With PBE, we obtain for the (010) Ge2 Ti1 Zr1 surface (space group No. 38) (7.7 Å film) a work function of 3.74 eV. Calculations on the (010) In1 N2 Sc1 surface (space group No. 12) (8.1 Å film) with PBEsol yield a mean distance to the nearest neighbour of 2.171 Å, a distance between the film's outermost nuclei of 6.485 Å and a shortest distance between two atoms of 2.030 Å. Calculations on antimony substituting for cadmium (SbCd) (next to 4 Se) in Cd3 Se2 Te1 (space group No. 186) (1 in 18) with r2SCAN yield a lattice constant a of 4.479 Å, a lattice constant c of 21.76 Å, a mean distance from the doped site to its 4 nearest neighbours of 2.862 Å and a change in volume per atom of 1.717 %. Calculations on a sheet of In2SeS (space group P3m1) (3 layers) with PBE+D3(BJ) (remark: doubtful) yield an electron affinity of 4.85 eV. With LDA, we obtain for the (010) In4 O3 Te3 surface (space group No. 8) (6.3 Å film) an electron affinity of 5.06 eV. Calculations on a neutral Si vacancy (site 2 of 2) in PtPdSi2 (space group Pmn21) (32-atom cell, from the pure elements) with PET-OMat-S (machine-learned potential) yield a formation energy of 1.00 eV. With PBE, we obtain for the (11-20) surface of NaKCl2 (space group R-3m) (6.4 Å film) a surface energy of 0.26 J/m². With optB88-vdW, we obtain for Ge2 Ni5 Si1 Ti4 (space group No. 5) (remark: doubtful: it includes the strain energy of another functional's geometry) an energy of mixing from Ti2GeSi3 and Ti2GeNi3 in the C2 structure of 27.08 meV/atom. With PBE, we obtain for a sheet of 3R-MoSe2 (space group R3m) (2 layers) (remark: doubtful) an ionization energy of 4.97 eV. Calculations on a neutral vacancy on the arsenic sublattice (VAs) (next to 2 Al and 2 Ga) in Al1 As2 Ga2 Sb1 (space group No. 44) (30-atom cell, from the pure elements) with PBE (remark: doubtful: it includes the strain energy of another functional's geometry) yield a formation energy of 3.06 eV. With PBE, we obtain for MgCdSnGeO6 (space group R3) an electron effective mass of 0.23 electron masses. With r2SCAN+rVV10, we obtain for tellurium substituting for bromine (TeBr) in PbFCl-type BaFBr (25% Te) a net spin moment of the cell of 1 μB and a largest spin moment on one atom of 0.429 μB.